Simulation summary

HSE06 on r2SCAN geometries run on In2O3 (amorphous), In atom (bonded to 5 O; 3.44 Å from the defect) at interstitial H (charge -1; as H on metal; nearest metals In at 1.8 Å, In at 1.9 Å, In at 3.2 Å, In at 3.3 Å and In at 3.4 Å) (remark: such values missed their lab check, which had only other elements; a learned potential made the glass; usually not the lowest form at this charge; includes a lasting rearrangement of the glass) finished: ¹¹⁵In NQCC (C_Q) = -230 MHz
HSE06 on r2SCAN geometries run on a-InGaZnO4 (low density, 4.75 g/cc), In atom (bonded to 4 O and 1 H; to 5 O without the defect; 2.21 Å from the defect) at an O vacancy holding one H (charge -1; as H on metal; the missing O was bonded to 2 In and 1 Ga; nearest metals Ga at 1.6 Å, In at 2.3 Å, Ga at 3.3 Å, In at 3.6 Å and In at 3.7 Å) (remark: such values missed their lab check, which had only other elements; a learned potential made the glass; metals trap two of the electrons, and in HSE06 such forms are almost never as stable as charge +1) finished: ¹¹⁵In NQCC (C_Q) = -268 MHz